Computed values

r²SCAN-L predicts that Ba5P4 in Cmce (remark: doubtful: it includes the strain energy of another functional's geometry) has an E_form of -1.22 eV atom⁻¹.